DFT-HSE06 run on α-Al2O3, pair made of a Si-for-Al substitution and a Mg-for-Al substitution, charge -1, spin 1/2, about C1 symmetry, nucleus: O with 3 Al at 1.80 to 1.92 Å, 2.34 Å from the atom with the most spin (remark: this charge is never the stable one) finished: net p spin on the atom (in its PAW sphere) = 0.055 electrons
DFT-HSE06 run on monoclinic Ga2O3, pair made of a Cl-for-O substitution and a Ca-for-Ga substitution, charge +1, spin 1/2, on the O site with 3 Ga at a mean 1.91 Å and the Ga site with 6 O at a mean 2.00 Å, about C1 symmetry, nucleus: O with 3 Ga at 1.86 to 1.96 Å, 2.71 Å from the atom with the most spin finished: net p spin on the atom (in its PAW sphere) = 0.043 electrons
DFT-HSE06 run on HfSiO4 [I41/amd], B on Si's site next to interstitial H, charge -1, spin 1/2, about C1 symmetry, nucleus: O with 1 Si at 1.65 Å and 2 Hf at 2.08 to 2.26 Å, 2.81 Å from the atom with the most spin (remark: this charge is never the stable one) finished: net p spin on the atom (in its PAW sphere) = 0.031 electrons
DFT-HSE06 run on cassiterite (SnO2), pair made of a N-for-O substitution and a N-for-O substitution, charge -1, spin 1/2, about Cs symmetry, nucleus: N with 3 Sn at 2.10 to 2.11 Å, part of the defect and with the most spin finished: net p spin on the atom (in its PAW sphere) = 0.578 electrons
DFT-HSE06 run on wurtzite GaN [#186], pair made of a Zn-for-Ga substitution and a F-for-N substitution, charge 0, spin 1/2, about C1 symmetry, nucleus: N with 4 Ga at 1.94 to 1.96 Å, 1.96 Å from the atom with the most spin, the lower in isotropic coupling's size of 2 such (remark: this charge is never the stable one) finished: net p spin on the atom (in its PAW sphere) = 0.033 electrons
DFT-HSE06 run on wurtzite AlN [#186], Au-for-Al substitution, charge -1, spin 1/2, about C3v symmetry, nucleus: N with 3 Al at 1.81 to 1.84 Å and 1 Au at 2.20 Å, 2.2 Å from the atom with the most spin, mean of 3 alike finished: net p spin on the atom (in its PAW sphere) = 0.040 electrons
DFT-HSE06 run on alpha-quartz GeO2 [#152], pair made of a Si-for-Ge substitution and an Al-for-Ge substitution, charge +1, spin 1, about C1 symmetry, nucleus: O with 1 Al at 1.68 Å and 1 Ge at 1.73 Å, 2.95 Å from the atom with the most spin finished: net p spin on the atom (in its PAW sphere) = 0.091 electrons
DFT-HSE06 run on monoclinic ZrO2 [P21/c], Pd on Zr's site, charge -3, spin 1/2, about C1 symmetry, nucleus: O with 2 Zr at 1.96 to 2.05 Å and 1 Pd at 2.16 Å, 2.16 Å from the atom with the most spin finished: net p spin on the atom (in its PAW sphere) = 0.034 electrons